Simulation summary

Formula; Case; Functional; Remark; Effective correlation energy U for defect charge q = +3 [eV]
Al vacancy near the interface of Si3N4 deposited on the polar faces of Al0.25Ga0.75N; 5.8 Å into the Al0.25Ga0.75N from interface 1, the metal face, (0001), of Al0.25Ga0.75N against Si3N4, at a site bonded to 4 N; HISS; "one site in one model; the defect moves or rebonds away from this site; the same calculation in HSE06 missed its lab check"; 1.18